DFT results

Formula & Symmetry & System & expt. & Method & Remark & Result \\
\hline
TaWSe4 & - & atomically thin sheet, +1% in-plane uniaxial strain perpendicular to the shortest lattice vector & - & GGA-PBE & - & transverse in-plane strain ε_trans -0.214 % \\
In4GaAlAs6 & P3m1 & - & - & GGA-PBEsol & without LO-TO splitting & ω_max(Γ) 349 cm^-1 \\
MnFePtPd & Pmmm & - & - & GGA-PBE & not the ground state; doubtful: it includes the strain energy of another functional's geometry & formation energy from the elements -0.12 eV atom⁻¹ \\
CoZnO3 & R-3 & - & - & LDA+U & - & max. atomic spin moment ms 0.591 Bohr magnetons \\
TiSiO4 & Cmmm & - & - & r²SCAN & - & formation energy from the elements -3.06 eV atom⁻¹ \\
Tm2Mn12InSn11 & P-6m2 & - & - & GGA-PBE & - & formation energy from the elements -0.10 eV atom⁻¹ \\
Sn2WSiO8 & R3m & at 0.5 GPa & - & WC & - & CBM effective mass 0.57 mₑ \\
alpha-Ti & P6_3/mmc & - & - & GGA-PBE & doubtful & Fermi-surface average of vF 2.533 10⁵ m/s \\
Al2SeS & - & atomically thin sheet & - & HSE06 & - & EA 3.76 eV \\
LiGdOS & P4/nmm & - & - & GGA-PBE & - & length of lattice vector a 3.880 Å; cell length c 8.623 Å; ρ 5.432 g/cm³; mean nearest-neighbour distance 2.349 Å; distance from sulfur to the closest atom in its first coordination shell 2.429 Å; d_max from S to its first coordination shell 2.429 Å \\
Ag3Cu2NiSn2 & R3m & at 4 GPa & - & GGA-PBEsol & - & length of lattice vector a 4.428 Å; cell length c 21.83 Å; ρ 10.04 g/cm³; mean nearest-neighbour distance 2.648 Å; distance from silver to the closest atom in its first coordination shell 2.640 Å; d_max from Ag to its first coordination shell 3.241 Å \\
CoNiSb2 & P4mm & - & - & GGA-PBE & - & ρ 8.663 g/cm³; mean nearest-neighbour distance 2.550 Å; length of lattice vector a 3.651 Å; cell length c 5.193 Å; average Sb-site bond length (6 nearest neighbors) 2.633 Å \\
rhombohedral perovskite KNbO3 & - & - & - & GGA-PBEsol & - & ΔE (vs. Pm-3m phase) -6.14 meV per atom \\
ZnVO3 & Cmcm & - & - & MACE-MPA-0 (machine-learned potential) & - & incompressibility 108 GPa \\
LiHV2O6 & R3 & - & - & PET-OMAD-S (machine-learned potential) & without LO-TO splitting & ω_max(Γ) 1213 cm^-1 \\
GeIn2S2Te2 & - & atomically thin sheet & - & LDA & - & mean nearest-neighbour distance 2.666 Å; z_max − z_min of the atomic positions 9.765 Å; length of lattice vector a 3.920 Å; average In-site bond length (3 nearest neighbors) 2.570 Å \\
Ir2GaAs & P-6m2 & - & - & PET-OMAD-S (machine-learned potential) & without LO-TO splitting & ω_max(Γ) 225 cm^-1 \\
Li2SrTaNbO7 & Cmcm & - & - & HSE06@PBE & - & theoretical energy band gap 3.77 eV \\
LaIr3Ge2 & P6/mmm & - & - & r²SCAN+rVV10 & - & formation energy from the elements -0.72 eV atom⁻¹ \\
Al4Se3S & P-6m2 & - & - & PET-MAD-S 1.6+D3(BJ) (machine-learned potential) & - & C44 7.48 GPa; Poisson's ratio (Voigt–Reuss–Hill average) 0.258 \\
LiBr & Fm-3m & on the lattice of LiCl & unstrained LiBr (NaCl structure, Fm-3m): transverse speed of sound 2.072 km/s (polycrystal, derived from elastic constants and density, VRH average); unstrained LiBr (NaCl type, Fm-3m): Debye temperature 267 K (298 K, diffraction, X-ray Debye-Waller factors); unstrained LiBr (rock salt, Fm-3m): Poisson's ratio 0.259 (300 K, Hill average of single-crystal elastic constants, ultrasonic pulse), longitudinal speed of sound 3.624 km/s (295 K, Hill average of single-crystal elastic constants, ultrasonic pulse) & r²SCAN & - & Poisson's ratio (Voigt–Reuss–Hill average) 0.253; longitudinal sound speed in the polycrystalline material 5.307 km/s; polycrystalline shear wave velocity 3.051 km/s; θD from the mean sound velocity 396.3 K \\
TaSiC2 & Pmm2 & - & - & GGA-PBEsol & doubtful: it includes the strain energy of another functional's geometry & formation energy from the elements 0.44 eV atom⁻¹ \\
CuIn2O4 & Fd-3m & - & - & LDA & - & density of electronic states g(E) within roughly 0.4 eV on either side of the Fermi level 0.577 states/eV per atom; spin polarisation in the vicinity of the Fermi level -57.14 %; max. atomic spin moment ms 0.594 Bohr magnetons \\
Al2AsSb & R3m & biaxial ε∥ = +1%, (11-20) plane & - & PET-OMAD-S (machine-learned potential) & without LO-TO splitting & ω_max(Γ) 342 cm^-1 \\